Simulation summary

GGA-PBEsol predicts that a periodically ordered alloy containing 1 Se_W per 16 W lattice sites in W (tungsten) (space group Im3̄m, no. 229) (charge-neutral W₁₅Se cell with Pm-3m symmetry, uniaxial tensile loading along [100], all other stress components relaxed to zero) has a σ_true (tension, ε = 1%) of 3.41 GPa, a σ_true (tension, ε = 2.5%) of 8.10 GPa, a σ_true (tension, ε = 5%) of 14.7 GPa, a σ_true (tension, ε = 7.5%) of 19.9 GPa, a σ_true (tension, ε = 10%) of 23.3 GPa and a σ_true (tension, ε = 12.5%) of 24.9 GPa. GGA-PBEsol predicts that ZrN (zirconium mononitride) (space group Fm3̄m, no. 225) (uniaxial tension along [111] superimposed on a constant hydrostatic pressure of 8 GPa, other stress components relaxed, stress and strain relative to the hydrostatic state) (remark: past the first instability in r2SCAN) has a σ_true (tension, ε = 22.5%) of 72.8 GPa, a σ_true (tension, ε = 25%) of 79.2 GPa, a σ_true (tension, ε = 27.5%) of 84.9 GPa, a σ_true (tension, ε = 30%) of 90.0 GPa, a σ_true (tension, ε = 32.5%) of 94.6 GPa and a σ_true (tension, ε = 35%) of 98.4 GPa. r²SCAN predicts that Rh (metallic rhodium) (space group Fm3̄m, no. 225) (uniaxial strain ⊥ (110), zero transverse strain) (remark: run without spin, though a magnetic state lies lower at the highest stress; past the first instability in r2SCAN) has a σ_true (tension, ε = 30%) of 34.8 GPa, a σ_true (tension, ε = 33%) of 35.0 GPa, a σ_true (tension, ε = 36%) of 35.4 GPa, a σ_true (tension, ε = 39%) of 35.7 GPa, a σ_true (tension, ε = 42%) of 35.9 GPa and a σ_true (tension, ε = 45%) of 36.0 GPa. GGA-PBEsol predicts that CdS (cadmium(II) sulfide) (space group F4̄3m, no. 216) ([111] tensile deformation with full transverse and shear relaxation) has a σ_true (tension, ε = 15%) of 10.5 GPa, a σ_true (tension, ε = 16.2%) of 10.9 GPa, a σ_true (tension, ε = 17.5%) of 11.0 GPa, a σ_true (tension, ε = 18.1%) of 10.8 GPa, a σ_true (tension, ε = 18.8%) of 10.6 GPa and a σ_true (tension, ε = 20%) of 9.43 GPa. r²SCAN predicts that an ordered alloy with Se on 1 of 16 Ru sites in Ru (space group P63/mmc) (neutral Ru15Se cell of symmetry Pm, in tension along [0001], other stresses relaxed) (remark: run without spin, though a magnetic state lies lower at the highest stress; the cell distorts with no load, and only one orientation of that was followed) has a σ_true (tension, ε = 11.2%) of 27.4 GPa and a σ_true (tension, ε = 12.5%) of 26.6 GPa. RPBE gives TiAl (space group P4/mmm) (L10 structure, in tension along [100], other stresses relaxed) a σ_true (tension, ε = 1%) of 1.17 GPa, a σ_true (tension, ε = 2.5%) of 2.99 GPa, a σ_true (tension, ε = 5%) of 5.99 GPa, a σ_true (tension, ε = 7.5%) of 8.86 GPa, a σ_true (tension, ε = 10%) of 11.5 GPa and a σ_true (tension, ε = 12.5%) of 13.7 GPa. r²SCAN gives TaAl₃ (tantalum trialuminide) (space group I4/mmm, no. 139) (D022 structure, [111] tensile loading, all other stress components relaxed to zero) (remark: past the first instability in r2SCAN) a σ_true (tension, ε = 15%) of 22.0 GPa, a σ_true (tension, ε = 17.5%) of 22.4 GPa, a σ_true (tension, ε = 20%) of 22.6 GPa, a σ_true (tension, ε = 22.5%) of 23.0 GPa, a σ_true (tension, ε = 25%) of 23.1 GPa and a σ_true (tension, ε = 27.5%) of 22.8 GPa. RPBE predicts that AlAs (space group F-43m) (in tension along [211], other stresses relaxed) has a σ_true (tension, ε = 15%) of 12.0 GPa, a σ_true (tension, ε = 17.5%) of 12.7 GPa, a σ_true (tension, ε = 18.8%) of 12.7 GPa, a σ_true (tension, ε = 20%) of 12.7 GPa, a σ_true (tension, ε = 21.2%) of 12.3 GPa and a σ_true (tension, ε = 22.5%) of 11.7 GPa. GGA-PBEsol predicts that InP (indium(III) phosphide) (space group P6₃mc, no. 186) (wurtzite, uniaxial tension along [101̄0], all other stress components relaxed) has a σ_true (tension, ε = 15%) of 10.9 GPa, a σ_true (tension, ε = 17.5%) of 11.7 GPa, a σ_true (tension, ε = 20%) of 11.9 GPa, a σ_true (tension, ε = 22.5%) of 11.7 GPa and a σ_true (tension, ε = 25%) of 8.25 GPa. RPBE gives GeTe (space group R3m) (polar rhombohedral structure, in tension along [2-1-10], other stresses relaxed) (remark: past the first instability in r2SCAN) a σ_true (tension, ε = 5%) of 2.66 GPa, a σ_true (tension, ε = 7.5%) of 3.84 GPa, a σ_true (tension, ε = 10%) of 4.86 GPa, a σ_true (tension, ε = 12.5%) of 5.64 GPa, a σ_true (tension, ε = 15%) of 6.12 GPa and a σ_true (tension, ε = 17.5%) of 6.49 GPa. RPBE predicts that Al₃Sc (scandium trialuminide) (space group Pm3̄m, no. 221) (L12 structure, confined uniaxial strain perpendicular to (100), laterally clamped cell) has a σ_true (tension, ε = 1.2%) of 2.07 GPa, a σ_true (tension, ε = 3%) of 4.86 GPa, a σ_true (tension, ε = 6%) of 8.64 GPa, a σ_true (tension, ε = 9%) of 11.3 GPa and a σ_true (tension, ε = 12%) of 12.7 GPa. RPBE predicts that NbAl₃ (niobium trialuminide) (space group I4/mmm, no. 139) (TiAl3-type (D022) structure, pulled in tension along [001] under a constant hydrostatic tension of 2 GPa, other stresses allowed to relax, stress and strain zeroed at the hydrostatic state) (remark: past the first instability in r2SCAN) has a σ_true (tension, ε = 17.5%) of 24.7 GPa, a σ_true (tension, ε = 20%) of 25.6 GPa, a σ_true (tension, ε = 22.5%) of 26.0 GPa, a σ_true (tension, ε = 25%) of 25.9 GPa, a σ_true (tension, ε = 27.5%) of 25.5 GPa and a σ_true (tension, ε = 30%) of 24.8 GPa.